Computed values

rhombohedral InRhF6 (R-3, #148), Ir_Rh, 1 in 4
functional: GGA-PBEsol
ΔE_sub: 1.03 eV

tetragonal NbV4Fe5 (P4/mmm, #123)
functional: r2SCAN meta-GGA
remark: doubtful
DOS within ~0.4 eV of EF: 0.866 states/eV per atom
near-EF spin polarization: 17.07 %
maximum spin magnetic moment on a single atom: 2.497 Bohr magnetons

Y8Si3PTe4 (R-3m), neutral Te-on-Si antisite, 32-atom cell
functional: GGA-PBEsol
DOS within ~0.4 eV of EF: 0.285 states/eV per atom

orthorhombic Sc6IrCo5(010) (Cmmm, #65), 19.7 Å film
functional: BEEF-vdW
remark: doubtful: it includes the strain energy of another functional's geometry
surface energy γ: 1.83 J/m²